Computed values

Q: What does PBEsol give for GdInAl3 [I4mm] (remark: not the ground state)?
A: The density is 5.548 g/cm³, the mean distance to the nearest neighbour is 2.730 Å, the lattice constant a is 4.217 Å, the lattice constant c is 11.89 Å and the mean distance from the In site to its 5 nearest neighbours is 2.730 Å.

Q: What does r²SCAN give for SrRuZn [P-6m2]?
A: The formation energy is 0.20 eV per atom.